DFT results

Formula & Case & Theory & Remark & Nuclear quadrupole coupling constant C_Q of ¹⁷O [MHz] \\
\hline
low-density amorphous InGaZnO$_4$ (5.53 g/cm³) & O atom (bonded to 2 Ga and 1 Zn at 1.85 to 1.93 Å), non-defective cell, melt-quench realization 2 & HSE06 on r2SCAN geometries & such values missed their lab check; a learned potential made the glass & 5.21 \\